With scalar-relativistic MP2, we obtain for an isolated neutral Al–Ir atom pair (ΔE = E_pair − ΣE_atom, lowest electronic state identified) (remark: not checked against measurements; lacks spin-orbit coupling, which matters here) an interaction energy at a separation of 0.9 Å of 181.0 eV, an interaction energy at a separation of 1 Å of 113.2 eV, an interaction energy at a separation of 1.1 Å of 70.82 eV, an interaction energy at a separation of 1.2 Å of 43.86 eV, an interaction energy at a separation of 1.3 Å of 26.78 eV and an interaction energy at a separation of 1.4 Å of 15.45 eV.

Calculations on a surface O atom (bonded to 2 Si, and to B of the adsorbate; 1.4 Å below the adsorbate-free surface's top heavy atom) beside intact adsorbed BF3 on dehydrated a-SiO2 (strained, exposed Si sites, 1.4 free OH nm⁻²) (0.69 nm⁻² coverage) with r²SCAN ΔSCF on r²SCAN+rVV10 geometries (remark: its lab check passed, but had no case like this; one small patch, and a learned potential made the glass; the surface is metastable, as it has a lower form; at best metastable, as a reacted form is lower) yield an O 1s BE (vs. E_vac of the adsorbate-free surface, one-point calibration to experiment) of 538.13 eV, a binding energy offset of the oxygen 1s photoemission peak from the substrate's own peak of -0.04 eV, an initial-state part of BE(O 1s) − BE(substrate O 1s) of 0.27 eV and an O 1s core-level shift from the substrate line (final-state part only) of -0.31 eV.